First-principles data

α-alumina, substitutional C on the Al site neighboring a missing Al atom, charge +3, spin 5/2, about C1 symmetry, nucleus: O with 4 Al at 1.86 to 2.08 Å, 2.43 Å from the atom with the most spin
functional: r²SCAN on HSE06 geometries
C_Q(¹⁷O): -1.42 MHz
net spin within the atom's Voronoi cell: 0.182 electrons

InGaZnO4 (IGZO) in P2/m, substitutional N on the O site neighboring a missing In atom, Ga and Zn ordered in rows, charge 0, spin 1, on the In site with 6 O at a mean 2.19 Å and the O site with 1 Ga and 3 In at a mean 2.15 Å, about C1 symmetry, nucleus: O with 1 Zn at 2.02 Å and 3 In at 2.13 to 2.17 Å, 2.97 Å from the atom with the most spin
functional: r²SCAN on HSE06 geometries
C_Q(¹⁷O): 0.76 MHz
net spin within the atom's Voronoi cell: 0.034 electrons

α-quartz SiO2 in P3221, B on Si's site next to interstitial Cu, charge +1, spin 1/2, about C1 symmetry, nucleus: O with 2 Si at 1.65 to 1.66 Å, 2.44 Å from the atom with the most spin
functional: r²SCAN on HSE06 geometries
C_Q(¹⁷O): -4.65 MHz
net spin within the atom's Voronoi cell: 0.043 electrons

monoclinic ZrO2 in P21/c, Fe on Zr's site, charge +1, spin 5/2, about C1 symmetry, nucleus: O with 1 Fe at 1.96 Å and 3 Zr at 2.19 to 2.56 Å, 1.96 Å from the atom with the most spin
functional: r²SCAN on HSE06 geometries
C_Q(¹⁷O): -3.90 MHz
net spin within the atom's Voronoi cell: 0.053 electrons

monoclinic HfO2 in P21/c, W on Hf's site, charge -1, spin 3/2, about C1 symmetry, nucleus: O with 3 Hf at 2.07 to 2.13 Å and 1 W at 2.72 Å, 2.72 Å from the atom with the most spin
functional: r²SCAN on HSE06 geometries
C_Q(¹⁷O): 1.63 MHz
net spin within the atom's Voronoi cell: 0.061 electrons

monoclinic gallium oxide, substitutional Mn on the Ga site, charge 0, spin 2, on the Ga site with 6 O at a mean 2.00 Å, about C1 symmetry, nucleus: O with 3 Ga at 1.84 to 2.03 Å and 1 Mn at 2.21 Å, 2.21 Å from the atom with the most spin
functional: DD-PBE0 on HSE06 geometries
remark: the sign means little, as η is near 1
C_Q(¹⁷O): 3.05 MHz

HfZrO4 in Pc, Cu on Hf's site, polar orthorhombic phase, Hf and Zr in alternate (001) planes, charge +2, spin 3/2, about C1 symmetry, nucleus: O with 1 Hf at 2.04 Å, 1 Zr at 2.15 Å and 1 O at 2.31 Å, 2.88 Å from the atom with the most spin
functional: r²SCAN on HSE06 geometries
remark: a lower, rearranged state exists
C_Q(¹⁷O): -10.8 MHz
net spin within the atom's Voronoi cell: 0.662 electrons

wurtzite zinc oxide, substitutional Co on the Zn site, charge 0, spin 3/2, about C3v symmetry, nucleus: O with 4 Zn at 1.97 to 1.98 Å, 4.98 Å from the atom with the most spin, mean of 9 alike
functional: r²SCAN on HSE06 geometries
C_Q(¹⁷O): 0.07 MHz
net spin within the atom's Voronoi cell: 0.002 electrons

zircon-type hafnium silicate, oxygen divacancy, charge +1, spin 1/2, about C2v symmetry, nucleus: O with 1 Si at 1.63 Å and 2 Hf at 2.03 to 2.28 Å, 5.48 Å from the atom with the most spin, mean of 2 alike
functional: r²SCAN on HSE06 geometries
C_Q(¹⁷O): -2.93 MHz
net spin within the atom's Voronoi cell: 0.004 electrons

anatase titanium dioxide, substitutional Al on the Ti site neighboring a missing O atom, charge +2, spin 1/2, about C1 symmetry, nucleus: O with 3 Ti at 1.90 to 2.03 Å, 2.7 Å from the atom with the most spin
functional: HSE06
remark: the defect's images may have set the spin's place; the sign means little, as η is near 1
C_Q(¹⁷O): -1.08 MHz
EFG asymmetry (V_xx − V_yy)/V_zz: 0.97

rutile germanium dioxide in P4_2/mnm, missing Ge atom neighboring an interstitial H atom, charge -2, spin 1/2, about Cs symmetry, nucleus: O with 2 Ge at 1.91 to 1.92 Å, with the most spin
functional: r²SCAN on HSE06 geometries
C_Q(¹⁷O): -10.9 MHz
net spin within the atom's Voronoi cell: 0.778 electrons